Calculated properties

Task: estimate the r2SCAN+SOC result for a neutral Ta vacancy defect (Vac_Ta) (3-fold site) in Ta2NbCN2 (space group #1) (vs. pure elements, 36 atoms/cell) (remark: doubtful: it includes the strain energy of another functional's geometry).
Answer: defect formation energy 5.44 eV

Q: What does PET-OMAD-S (machine-learned potential) give for a neutral Hf vacancy in HfTa3C4 (space group R-3m) (32-atom cell, from the pure elements)?
A: The defect formation energy is 6.36 eV.

Task: estimate the SevenNet-0 (machine-learned potential) result for neutral Al on the Ga site (Al_Ga) in ordered Ga0.4Al0.6Sb (space group #44) (vs. pure elements, 30 atoms/cell).
Answer: defect formation energy -0.10 eV

Task: estimate the PBE result for neutral Ag on the Al site (Ag_Al) (next to 3 Ag and 9 Al) in AgAl6 (space group #12) (Al-rich limit, 28-atom supercell) (remark: doubtful: it includes the strain energy of another functional's geometry).
Answer: defect formation energy -0.19 eV

Task: estimate the PBE result for neutral O in an interstitial position (O_i) in α-ZrSi (space group #62) (Si-rich limit, 32-atom supercell) (remark: doubtful: it includes the strain energy of another functional's geometry).
Answer: defect formation energy -1.54 eV

Q: What does PET-OMat-S (machine-learned potential) give for neutral H in an interstitial position (H_i) in Cs2SnCl6 (space group #225) (vs. pure elements, 36 atoms/cell)?
A: The defect formation energy is 0.75 eV.

Task: estimate the LDA result for neutral Mo on the Si site (Mo_Si) (site 7 of 7) in MoCoNi3Si7 (space group #160) (vs. pure elements, 36 atoms/cell) (remark: doubtful: it includes the strain energy of another functional's geometry).
Answer: defect formation energy 1.06 eV

Task: estimate the PBEsol result for a neutral Sn vacancy defect (Vac_Sn) (next to 3 Si and 1 Sn) in ordered Sn0.375Si0.625 (space group #35) (Si-rich limit, 32-atom supercell).
Answer: defect formation energy 2.17 eV

Task: estimate the PBEsol result for a neutral native N interstitial (N_i) in delta-TiN (Ti-rich limit, 32-atom supercell).
Answer: defect formation energy 8.63 eV

Task: estimate the PBEsol result for a neutral O vacancy defect (Vac_O) (next to 2 Hf and 1 Zr) in Hf2ZrTiO8 (space group #65) (vs. pure elements, 24 atoms/cell).
Answer: defect formation energy 6.80 eV

Q: What does PET-OMat-S (machine-learned potential) give for neutral Se on the Hf site (Se_Hf) (next to 3 S and 3 Se) in Hf2ZrS3Se3 (space group #156) (vs. pure elements, 36 atoms/cell) (remark: doubtful: it includes the strain energy of another functional's geometry)?
A: The defect formation energy is 5.29 eV.

Q: What does MACE-MPA-0+D3(BJ) (machine-learned potential) give for a neutral Cu vacancy in chalcopyrite CuInSe2 (space group I-42d) (32-atom cell, from the pure elements)?
A: The defect formation energy is 0.02 eV.